DFT results

Task: estimate the r²SCAN, from the elastic constants result for Ca4HfTi3O12 (P2_1/c).
Answer: longitudinal sound velocity vl (polycrystalline average) 8.23 km s⁻¹, polycrystalline transverse sound velocity 4.73 km s⁻¹ and Debye temperature θD calculated from elastic constants 691 K

Q: What does HSE06 hybrid DFT give for NaSc3Ga4Zr2N10 (R3m)?
A: The calculated band gap is 0.00 eV.

Q: What does r2SCAN meta-GGA give for Ra4RuO6 (I4/mmm) (remark: the magnetic order is undecided)?
A: The largest site-resolved magnetic moment is 1.16 μ_B, the magnetization is 0.12 T, the abs((N_↑ − N_↓)/(N_↑ + N_↓)) at EF is 91 % and the FM stabilisation energy against the most favourable competing order is 0.0 meV per magnetic atom.

Task: estimate the r²SCAN+U result for Mg27Ni8TcO36 (P4/mmm).
Answer: modulus of rigidity (G) 125 GPa and tensile modulus 304 GPa

Task: estimate the HSE06 hybrid DFT result for β-Ge3N4 (P63/m).
Answer: calculated smallest direct gap 3.70 eV

Task: estimate the r²SCAN+rVV10 result for PtTe8 (C2/m).
Answer: calculated density 7.22 g/cm3, signed distance to the hull of all other phases (positive above) 35 meV per atom and cohesive energy per atom 3.01 eV per atom

Task: estimate the r2SCAN meta-GGA result for Nb3MoN6 (P21/m).
Answer: magnetic moment per atom 0.00 μB/atom

Task: estimate the r²SCAN+U result for V4Si3O16 (I-43d).
Answer: magnetic moment per atom 0.00 μB/atom

Q: What does r2SCAN meta-GGA give for In2GaAs3 (I-4m2)?
A: The bulk elastic modulus is 61 GPa.

Q: What does HSE06 hybrid DFT give for Ca6SnO8 (P6_3/mmc)?
A: The magnetic moment per atom is 0.00 μB/atom.

Task: estimate the r2SCAN meta-GGA result for the (103) surface of CsNbTeO6 (P4122) (remark: may be polar).
Answer: surface energy per unit area 1.16 J/m²

Q: What does r2SCAN meta-GGA give for an AgHF2(213) slab (I4/mcm)?
A: The surface energy per unit area is 0.35 J/m².